crystal  method  remark  conduction-band offset (second layer minus the first layer) [eV]
GaAsP (P fraction 0.1875)/MgSSe (Se fraction 0.1875) heterojunction, pseudomorphic on Ge(110)  HSE06 + spin-orbit coupling  this method failed a lab check: barrier for electrons  0.399